As measured, BaTiO3 (P4mm) has a formation enthalpy of -394.8 kcal/mol. DFT (PBE) gives cubic BaTiO$_{3}$ [Pm$\bar{3}$m] (starting from the Pm-3m structure) a formation energy per atom of -3.06 eV/atom. Experimentally, SrCoO3 (cubic perovskite, Pm-3m) has an ordered moment of 2.5 μB (single crystal, for Co, high-pressure synthesis). optB88-vdW predicts that perovskite SrCoO$_{3}$ (biaxial ε$_{∥}$ = -1.6%, (001) plane) has an electronic density of states near the Fermi level (within about 0.2 eV) of 0.693 states/eV per atom, a spin polarisation of the electronic states near the Fermi level of -75.60 % and a maximum local spin moment of 1.843 μ_B. r2SCAN+rVV10 predicts that TaTi$_{3}$Te$_{8}$ [P$\bar{3}$m1] has an electronic density of states near the Fermi level (within about 0.4 eV) of 0.469 states/eV per atom. DFT (PBEsol) gives VSi$_{3}$ [Pm$\bar{3}$n] (remark: doubtful) a spin polarisation of the electronic states near the Fermi level of -54.55 %. LAK gives ordered InSb$_{0.25}$P$_{0.75}$ [P$\bar{4}$3m] (biaxial ε$_{∥}$ = +2.4%, (001) plane) a computed smallest valence-to-conduction band gap at the same k-point of 0.310 eV. AM05 gives ScAuZn [Cmcm] an electronic density of states near the Fermi level (within about 0.2 eV) of 0.406 states/eV per atom. SevenNet-l3i5 (machine-learned potential) gives ZrMo$_{3}$Si$_{8}$ [C222] a bulk elastic modulus of 156 GPa. r2SCAN meta-GGA predicts that LaBiAl$_{2}$O$_{6}$ [P4/nbm] has a formation energy per atom of -2.98 eV/atom. DFT (PBEsol) predicts that Mn4GaAlB4 [Cmmm] (+2% biaxial strain in the (010) plane, other dimensions held) (remark: doubtful) has a strain energy per atom of 11.60 meV per atom. DFT (PBEsol) gives a free-standing 2D crystal of ordered Cd$_{0.5}$Zn$_{0.5}$Cl$_{2}$ a computed smallest valence-to-conduction band gap at the same k-point of 3.905 eV. DFT (PBE) gives HfSi$_{2}$CGe$_{2}$ [P3m1] a volume per atom of 16.7 Å3/atom. vdW-DF-C09 gives KLi3H8N4 [I-4] a computed VBM–CBM gap of 2.26 eV. r2SCAN meta-GGA predicts that Si6Ge5C [Cm] (+5.4% shear strain between [001] and [010]) has a computed VBM–CBM gap of 0.29 eV. RPBE gives Cu$_{2}$CdSiSe$_{4}$ [I$\bar{4}$] (biaxial ε$_{∥}$ = -1.2%, (001) plane) a reciprocal of the direction-averaged inverse hole effective mass of 0.249 m_0. r2SCAN meta-GGA gives CuAu$_{2}$In$_{3}$ [P3m1] (remark: doubtful: it includes the strain energy of another functional's geometry) a formation energy per atom of 0.01 eV/atom. r2SCAN+D3(BJ) gives ordered As$_{2}$Se$_{0.5}$S$_{0.5}$ [Pc] (at 2 GPa) a maximum distance from S to its first-shell neighbors of 2.230 Å and a relative volume change of -5.044 %. Experimentally, BaCO3 (witherite, Pnma) has a formation enthalpy of -291.3 kcal/mol (single crystal, 298 K). PBE+D4 predicts that BaCO$_{3}$ [P6$_{3}$/mmc] (remark: doubtful: it includes the strain energy of another functional's geometry) has a formation energy per atom of -2.22 eV/atom. DFT (PBE) gives a free-standing 2D crystal of VS$_{2}$ a work function Φ of 5.90 eV. DFT (PBEsol) gives LaYAl$_{2}$O$_{6}$ [I$\bar{4}$2m] (uniaxial strain ε = -1.2% along [110]) a cell length a of 5.239 Å, a c-axis length of 7.570 Å, a mass per unit volume of 6.038 g cm⁻³, an avg. NN distance r$_{NN}$ of 1.991 Å, a minimum first-shell distance around Y of 2.326 Å and a maximum distance from Y to its first-shell neighbors of 2.620 Å. DFT (PBEsol) predicts that L12 PtCu$_{3}$ has an electronic density of states near the Fermi level (within about 0.2 eV) of 0.463 states/eV per atom, a Hill shear modulus of 62.11 GPa, an isotropic Young's modulus in the Voigt–Reuss–Hill (VRH) scheme of 168.6 GPa, an elastic stiffness coefficient c$_{11}$ of 243.6 GPa, an elastic stiffness coefficient c$_{12}$ of 173.5 GPa and an elastic stiffness coefficient c$_{44}$ of 91.14 GPa. PBE+D3(BJ) gives CdAl$_{2}$S$_{4}$ [I$\bar{4}$] (at 4 GPa) an electron effective mass of 0.37 m_0. r2SCAN+D3(BJ) predicts that RuO$_{4}$ [C2/c] (uniaxial strain ε = +1.6% along [001]) (remark: doubtful) has a reciprocal of the direction-averaged inverse hole effective mass of 4.550 m_0. DFT (PBEsol) predicts that DyAuSn [P6$_{3}$mc] has a volume per atom of 23.0 Å3/atom. MACE-MPA-0 (machine-learned potential) predicts that La$_{2}$RuAlO$_{6}$ [P4/mmm] has a bulk elastic modulus of 207 GPa. r2SCAN+rVV10 predicts that LuTiAl$_{2}$O$_{6}$ [P4/mmm] has a net magnetic moment μ of 0.10 μB per atom. DFT (PBEsol) gives BaSrTi$_{2}$O$_{6}$ [P4mm] (uniaxial strain ε = +1.6% along [110]) a cell length a of 3.962 Å, a c-axis length of 7.883 Å, a mass per unit volume of 5.593 g cm⁻³, an avg. NN distance r$_{NN}$ of 2.096 Å, a minimum first-shell distance around Sr of 2.711 Å and a ⟨ε$_{⊥}$⟩ of -0.446 %. DFT (PBE) gives LiCaAgAl [F$\bar{4}$3m] (at 7.5 GPa) a lowest Γ-point phonon frequency excluding acoustic modes (imaginary reported as negative) of 151.8 cm-1. PET-OMat-S (machine-learned potential) gives ordered Ta$_{0.75}$Nb$_{0.25}$Co$_{2}$ [P3m1] a bulk elastic modulus of 210 GPa. PBE+U predicts that Cs$_{2}$Mn$_{3}$PbF$_{12}$ [R$\bar{3}$m] has a volume per atom of 18.1 Å3/atom. WC predicts that Cd$_{2}$PbGeAs$_{4}$ [I$\bar{4}$] has a lowest Γ-point phonon frequency excluding acoustic modes (imaginary reported as negative) of 34.56 cm-1. DFT (PBEsol) predicts that SrCaZrCrO$_{6}$ [Pmmm] has an electronic density of states near the Fermi level (within about 0.2 eV) of 0.349 states/eV per atom, a spin polarisation of the electronic states near the Fermi level of 100 % and a maximum local spin moment of 1.851 μ_B. PBE+U predicts that CaAgVO$_{4}$ [Cmcm] has a formation energy per atom of -2.36 eV/atom.